Task: estimate the PBEsol result for TlIn2P3 (P3m1) (+3% uniaxial strain along [1-100]).
Answer: mean transverse strain -0.829 %

Q: What does PBE give for Co2PtPdSi2 (P-4m2) (+1.5% uniaxial strain along [001])?
A: The mean transverse strain is -0.374 %.